Computed values

crystal	system	functional	Δμz per cell (TS − initial surface, z pointing out of the surface) [e Å]	change in surface-normal dipole per cell with products adsorbed vs. the pre-reaction surface (outward positive) [e Å]
(110)-oriented silicon in which every top surface atom carries one H atom	etch step (*Si)(*SiH)2SiH + H2(g) → (*Si)(*SiH)SiH2 + *SiH2 (H2 breaking the Si-Si chain bond), supercell cross-section 1.25 nm²	r2SCAN+rVV10	0.00	-0.01